* Sr27O26Te (#225): HSE06 hybrid DFT calculated energy band gap 3.94 eV
* Cs4MgCd5Te2S6 (#4): r2SCAN+rVV10 compression modulus 25 GPa
* MnAlSi (111) (#129), slab: large: the study of adsorption in BEEF-vdW (on RPBE's structures) BEEF-vdW error estimate for E_ads(H) 0.05 eV, BEEF-vdW error estimate for E_ads(S) 0.13 eV, σ_BEEF-vdW(ΔE_ads(H) − ΔE_ads(S)) 0.12 eV
* FeRh2Cu (Fm-3m), (331) surface: r2SCAN meta-GGA specific surface energy 2.28 J m⁻²
* Tl2Ti2O7 (Fd-3m): HSE06 hybrid DFT mean atomic volume 11.6 Å³/atom
* Cu2HgSnSe3S (#8): r2SCAN+rVV10 elongation of the crystal's equilibrium form 1, degree of flatness of the equilibrium particle shape 1.17, weighted surface energy of the Wulff shape 0.51 J m⁻², formation energy at a particle size of 5 nm -0.240 eV/atom, particle sphericity from the Wulff construction 0.94
* Bi2NiPd4Te4 (P3m1): r2SCAN meta-GGA enthalpy of formation -0.29 eV/atom
* Ni2PtGa (P4/mmm): r2SCAN meta-GGA compression modulus 212 GPa
* boron nitride (#160): a calculation of effective masses (r2SCAN on HSE06's structure, without spin-orbit coupling) electron effective mass for density of states calculations 1.23 m_0, density of states effective mass of holes m_dh 1.52 m_0, direction-averaged hole mass 0.86 m_0, minimum interband spacing to the next-higher band over near-edge electron states 1.42 eV, electron effective mass in the lightest direction 0.43 m_0, effective electron mass m_n* in the direction of largest mass 0.67 m_0
* CaAuH (Cmcm): r2SCAN meta-GGA mass per unit volume 7.67 g/cm³, formation energy with respect to competing phases 96 meV/atom, cohesive energy (E_coh) 3.23 eV/atom, DOS at E_F 0.18 per eV per atom
* Sn32GeS7F48 (#146): r2SCAN meta-GGA calculated E_gap with SO coupling 0.74 eV
* ZrPdZn (#194): r2SCAN meta-GGA compression modulus 135 GPa
* Pd6AsS (101) (#5): r2SCAN meta-GGA (remark: on (101), next to Pd) dissociation barrier of adsorbed H2 (r2SCAN) 0.27 eV, ΔE‡_diss from H2(g) (r²SCAN) 0.08 eV, dissociative chemisorption energy of H2 with fragments on neighbouring sites at the r²SCAN level -0.32 eV, r2SCAN TS energy for H2 dissociation relative to the gas-phase molecule and clean surface 0.08 eV
* Cs2InAlF6 (#225): r2SCAN+rVV10 mean atomic volume 17.9 Å³/atom
* Li11Ti6O18 (#11): r2SCAN+U (remark: the magnetic order is undecided) largest local moment 0.10 Bohr magnetons, net magnetization 0.03 T, absolute spin polarisation at the Fermi level 50 %, ferromagnetic stabilization energy relative to the lowest competing magnetic order 1 meV per magnetic atom
* LiMgCd2BeInS6 (#10): r2SCAN+rVV10 mass per unit volume 3.58 g/cm³, formation energy with respect to competing phases 116 meV/atom, cohesive energy (E_coh) 3.60 eV/atom
* YAu3Sc2O6 (#193): HSE06 hybrid DFT net spin moment 0.00 μB/atom
* Y6N5 (#12): r2SCAN+rVV10 mass per unit volume 5.65 g/cm³, formation energy with respect to competing phases 10 meV/atom, cohesive energy (E_coh) 6.39 eV/atom, DOS at E_F 0.18 per eV per atom
* Ca2BN2H (#62): r2SCAN meta-GGA elastic shear modulus 27 GPa, tensile modulus 71 GPa
* TlSiAsO6 (P312), (2-1-12) surface: band alignment in G0W0 (on r2SCAN's bands) (remark: about 0.5 eV less on a face of like energy) IP (G0W0) 9.55 eV, electron affinity χ of the lowest-energy surface from G_0W_0 6.05 eV
* NaLa2Y11N13 (#123): r2SCAN meta-GGA enthalpy of formation -1.78 eV/atom
* thulium aluminum garnet (#230): r2SCAN meta-GGA mass per unit volume 6.58 g/cm³, formation energy with respect to competing phases -21 meV/atom [observed: density 6.476 g/cm³ (garnet)]
* Sm3Si2B12 (#65): r2SCAN meta-GGA mass per unit volume 5.37 g/cm³, formation energy with respect to competing phases 58 meV/atom, DOS at E_F 0.17 per eV per atom
* Pb4Sb5AsO18Br2 (#143): HSE06+D3 calculated energy band gap 2.83 eV
* GdGa18B5N24 (P1), (11-2) surface: r2SCAN meta-GGA specific surface energy 1.49 J m⁻²
* PdBi (P63/mmc), (11-20) surface: r2SCAN+rVV10 E_vac − E_F 4.44 eV
* CaRh2Zn3 (10-10) (#191): DFT (PBEsol) specific surface energy 1.39 J m⁻²
* cesium metatitanate (#63): HSE06 hybrid DFT calculated direct band gap 5.18 eV, mass per unit volume 4.24 g/cm³, formation energy with respect to competing phases 7 meV/atom
* GaAl3N4 (#63): HSE06 with spin-orbit coupling where it matters, averaged at 300 K, over all directions average effective mass of holes with the HSE06 hybrid functional 1.24 m_0
* Sc8B8N3Cl (P3m1): r2SCAN meta-GGA degree of flatness of the equilibrium particle shape 3.33, percentage of total facet area from the dominant form in the equilibrium morphology 62 %, weighted surface energy of the Wulff shape 1.28 J m⁻², formation energy at a particle size of 5 nm -1.195 eV/atom
* YBiO4 (#88): r2SCAN+rVV10 mean atomic volume 13.1 Å³/atom
* Zr2Hg3 (#139): DFT (PBEsol) mean atomic volume 20.6 Å³/atom